methylated a-SiO₂ slab modeling SiOCH, bearing 2.8 Si-CH₃ groups and 1.4 OH groups per nm², reaction O-H* + Ru(acac)2(CO)2 → O-Ru(acac)(CO)2* + Hacac (Ru(acac)2(CO)2 = bis(acetylacetonato)dicarbonylruthenium) at a full inhibitor layer of (dimethylamino)trimethylsilane (bound by SiMe3(NMe2) + H* → SiC3H9* + C2H7N; 0.7 per nm²), 1.45 nm² supercell / optB88-vdW//r²SCAN+rVV10 (remark: not checked against measurements; from a constrained structure, not a true saddle; one patch of a glass that a learned potential made; the slab may have a lower form; the top may be a constrained point on the way into the layer) / E_TS relative to the separated reactants: 0.95 eV / TS energy on the inhibited surface relative to that on the uninhibited surface, each at its best site: 0.99 eV